Calculated properties

amorphous SiO2 with 4.1 OH per nm², reaction O-H* + HfCl4 → O-HfCl3* + HCl at a full inhibitor layer of (tert-butyl)(dimethylamino)dimethylsilane (bound by SiMe2(tBu)(NMe2) + H* → SiC6H15* + C2H7N; 2.1 per nm²), 1.45 nm² cell by r²SCAN+rVV10 (remark: one patch of a glass that a learned potential made; the slab has a lower form) -> reacting H-Cl distance at the transition state 1.42 Å, reacting Hf-O distance at the transition state 2.11 Å, reacting O-H distance at the transition state 1.43 Å, reacting Hf-Cl distance at the transition state 2.71 Å
aminated (001) surface of monoclinic HfO$_2$ with bridging NH$_2$ and OH densities of 3.8 and 3.8 nm⁻², respectively, reaction N-H* + HfCl4 → N-HfCl3* + HCl at a full inhibitor layer of aniline (bound by aniline + NH2* → C6H6N* + NH3; 3.8 per nm²), less one molecule per cell,, 1.06 nm² supercell by r²SCAN+rVV10 (remark: the slab has a lower form) -> reacting H-Cl distance at the transition state 1.40 Å, reacting Hf-N distance at the transition state 2.07 Å, reacting N-H distance at the transition state 1.64 Å, reacting Hf-Cl distance at the transition state 3.44 Å